Calculated properties

crystal; symmetry; system; theory; remark; result
MgY2ScN; P4/mmm; -; PBEsol; -; cell volume per atom 20.9 Å³ per atom
KPbIrH6; P3m1; -; r2SCAN; -; ε(0) 22.3
SnTi2Se6; R-3; -; PBEsol+DMFT; -; "max. long-lived d moment (PM state) 0.052 μB; largest instantaneous d-shell magnetic moment 1.445 μB; quasiparticle mass enhancement factor m*/mb 1.054"
Ba2AuO2Cl; R-3m; +1% biaxial strain in the (11-20) plane; DSH+SOC; -; computed lowest direct bandgap 5.026 eV
SnIn4Se7; P-3m1; -; r2SCAN; doubtful: it includes the strain energy of another functional's geometry; formation enthalpy -0.61 eV/atom
RbFeTe2; C2/c; -; PBEsol; -; "GH 7.16 GPa; Hill Young's modulus EH 18.77 GPa; frequency of the highest optical mode at Γ in the computed cell 254.2 cm⁻¹; maximum local spin moment 2.788 μB; Poisson's ratio (Hill) 0.311; polycrystalline longitudinal sound velocity 2.281 km s⁻¹"
AgAuSn8; C222; +2% biaxial strain in the (100) plane; BEEF-vdW; doubtful: it relaxed to a cell whose proportions differ from the given one's by over 8%; "density of states within about 0.2 eV of the Fermi energy 0.483 states/eV per atom; E(ε) − E(0) 4.243 meV atom⁻¹; half-trace of the in-plane stress tensor (compression negative) 1.236 GPa"
SiSnO4; Cmmm; -; PBEsol; -; "minimum optical phonon frequency ω_min at the Γ point (imaginary modes negative) 135.7 cm⁻¹; isotropic average of the lattice thermal conductivity tensor at 300 K 28.31 W m-1 K-1; isotopically pure lattice thermal conductivity κ_pure at 300 K, averaged over x, y and z 29.43 W m-1 K-1"
ScGaAl2N4; Cmmm; at 12 GPa; LDA; -; computed energy band gap 2.00 eV
Ba3Ca; Fm-3m; -; AM05; -; density of states within about 0.2 eV of the Fermi energy 1.647 states/eV per atom
Pb3MgSnS5; R3m; -; PBEsol; -; minimum optical phonon frequency ω_min at the Γ point (imaginary modes negative) 35.70 cm⁻¹
CaS2; Immm; -; HSE06; -; computed energy band gap 1.28 eV